Calculations on Al4Co6NbTa (space group No. 139) ((001)-plane biaxial strain: -2.25%, cell clamped out of plane) with r2SCAN (remark: without LO-TO splitting) yield a highest zone-center phonon of 449 cm⁻¹.
With HSE03, we obtain for Ta2PdSi2 (space group Immm) (remark: without LO-TO splitting) a highest zone-center phonon of 503 cm⁻¹.
With HISS, we obtain for HfTi2C3 (space group No. 71) a lowest optical phonon at the zone centre (negative if imaginary) of 211.4 cm⁻¹.
Calculations on Ru4TaCN4 (space group No. 156) with PBEsol yield a density of states within about 0.2 eV of the Fermi level of 0.805 states/eV per atom.
With PBEsol, we obtain for Ba2Zn2O2SeTe (space group P3m1) a lowest optical phonon at the zone centre (negative if imaginary) of 41.92 cm⁻¹.
With HSE06, we obtain for SnZnLa2 (space group No. 25) a lowest optical phonon at the zone centre (negative if imaginary) of 27.81 cm⁻¹.
With PBEsol, we obtain for PbPdCl6 (space group No. 166) a lowest optical phonon at the zone centre (negative if imaginary) of -46.40 cm⁻¹.
With HSE06, we obtain for AlTaO4 (space group F-43m) (remark: doubtful: it includes the strain energy of another functional's geometry) a formation energy of -2.99 eV per atom.
Calculations on GaCu2BS4 (space group No. 82) (ε = +4.5% along [100], all other strain components zero) with PET-OMAD-S+D3(BJ) (machine-learned potential) yield a lowest optical phonon at the zone centre (negative if imaginary) of 81.78 cm⁻¹.
Calculations on MnSeF (space group No. 156) with PBEsol+DMFT yield a largest lasting moment of a d shell in the paramagnet of 4.515 μB and a largest instantaneous moment of a d shell of 4.579 μB.
With PBEsol, we obtain for InAg5Sr (space group No. 119) a density of states within about 0.2 eV of the Fermi level of 0.365 states/eV per atom, a shear modulus (Hill average) of 23.54 GPa, a Young's modulus (Hill average) of 64.16 GPa, an elastic constant C11 of 110.1 GPa, an elastic constant C12 of 67.03 GPa and an elastic constant C13 of 51.20 GPa.
Calculations on TiHf4Sc (space group No. 38) (-2.4% biaxial strain parallel to (100)) with r2SCAN yield a computed band gap of 0.00 eV.